First-principles data

Calculations on TiCsF3 (Pm-3m) with r2SCAN yield a net spin moment of 0.4 μ_B/atom.